DFT results

r²SCAN+rVV10 gives PdCoO₂(011̄2) (R3̄m) grown on cadmium telluride (110) (F4̄3m), fit 2 a shortest interatomic distance across the interface of 2.31 Å and an interface dipole Δ of 0.777 eV.

r²SCAN+rVV10 predicts that hafnium(0001) (P6₃/mmc) grown on lead zirconate (100) (Pbam) has a shortest interatomic distance across the interface of 2.07 Å and an interface dipole Δ of 1.07 eV.

r²SCAN+rVV10 gives aluminum(110) (Fm3̄m) grown on calcium iodide (0001) (P3̄m1) a shortest interatomic distance across the interface of 3.89 Å and an interface dipole Δ of 0.293 eV.

r²SCAN+rVV10 gives Ta₅N₆(0001) (P6₃/mcm) grown on SrMg₂As₂(0001) (P3̄m1) a shortest interatomic distance across the interface of 2.07 Å and an interface dipole Δ of 1.04 eV.

r²SCAN+rVV10 predicts that IrGe₄(101̄1) (P3₁21) grown on MgSe₂(100) (Pa3̄) has a shortest interatomic distance across the interface of 2.38 Å and an interface dipole Δ of -0.325 eV.

r²SCAN+rVV10 predicts that indium(001) (I4/mmm) grown on HZO(001) (P1̄) [baddeleyite (001)] has a shortest interatomic distance across the interface of 2.32 Å and an interface dipole Δ of -0.209 eV.

r²SCAN+rVV10 gives R32 Ni3S2(10-11) on F-43m AlP(110) a shortest interatomic distance across the interface of 2.28 Å and an interface dipole Δ of 0.0456 eV.

r²SCAN+rVV10 predicts that tantalum nitride (100) (Fm3̄m) grown on alumina(011̄2) (R3̄c) has a shortest interatomic distance across the interface of 1.96 Å and an interface dipole Δ of -0.750 eV.

r²SCAN+rVV10 gives titanium nitride (100) (Fm3̄m) grown on magnesium germanide (111) (Fm3̄m) a shortest interatomic distance across the interface of 2.20 Å and an interface dipole Δ of -0.155 eV.

r²SCAN+rVV10 gives lanthanum monotelluride (100) (Fm3̄m) grown on InGaAs₂(100) (P4̄m2) [zincblende (110)] a shortest interatomic distance across the interface of 2.85 Å and an interface dipole Δ of -1.87 eV.

r²SCAN+rVV10 gives copper monotelluride (001) (Pmmn) grown on niobium pentoxide (001) (C2/c) a shortest interatomic distance across the interface of 3.09 Å and an interface dipole Δ of -0.566 eV.

r²SCAN+rVV10 predicts that Im-3m Ta(110) on Cmcm Ta3N5(001) has a shortest interatomic distance across the interface of 2.01 Å and an interface dipole Δ of 1.86 eV.

r²SCAN+rVV10 gives Fm-3m Al(100) on P2/c YTaO4(010), fit 3 a shortest interatomic distance across the interface of 1.91 Å and an interface dipole Δ of 0.764 eV.

r²SCAN+rVV10 predicts that holmium(101̄0) (P6₃/mmc) grown on cadmium sulfide (110) (F4̄3m) has a shortest interatomic distance across the interface of 2.60 Å and an interface dipole Δ of -0.892 eV.

r²SCAN+rVV10 gives Cu₃Sn(001) (Pmmn) grown on AlInP₂(001) (P4̄m2) [zincblende (100)] a shortest interatomic distance across the interface of 2.56 Å and an interface dipole Δ of 0.200 eV.

r²SCAN+rVV10 predicts that Fm-3m Au(111) on I41/a ZrGeO4(001) has a shortest interatomic distance across the interface of 2.61 Å and an interface dipole Δ of 0.486 eV.